When the (001) surface of K2OsBr6 (C2/m) (11.9 Å film) is calculated with vdW-DF-C09, the density of states within about 0.2 eV of the Fermi energy is 0.658 states/eV per atom, the near-EF spin polarization is -99.52 % and the largest atomic spin magnetic moment is 1.306 μB.
We ran HSE on a neutral magnesium vacancy (V_Mg) (next to 12 Mg) in Mg14NbBi (P-6m2, hexagonal) (48-atom supercell) and found that its density of states within about 0.4 eV of the Fermi energy is 0.403 states/eV per atom.
When InAlTeS2 (Cm, monoclinic) is calculated with r²SCAN+D3(BJ), the electron effective mass m* is 0.27 m₀.
When the (10-11) face of Hf2Zr3N4 (P-3m1, trigonal) (10.9 Å thin film) is calculated with LDA, the electron work function is 3.2 eV.
When a neutral gallium-on-nickel antisite (Ga_Ni) (site 2 of 3) in La2Ni4InGa3 (P-4m2, tetragonal) (30-atom supercell) is calculated with r²SCAN, the average outward displacement of the defect's nearest neighbors is 0.085 Å and the largest host-atom relaxation distance is 0.134 Å.
When Sb substituting for Se in Cu2PdGeSe4 (I-42m) (1 in 16) is calculated with SevenNet-0 (machine-learned potential), the energy of substitution is 0.6 eV.
We ran GGA-PBEsol on the (100) face of TbNiSb2 (P4/nmm, tetragonal) (6.4 Å thin film) and found that its magnetic moment is 1.5 μ_B/atom.
When cadmium on the ruthenium site (Cd_Ru) (site 1 of 3) in Ru7B3 (P6_3mc, hexagonal) (1-in-28 replacement) is calculated with r²SCAN+SOC, the density of states within about 0.4 eV of the Fermi energy is 0.809 states/eV per atom.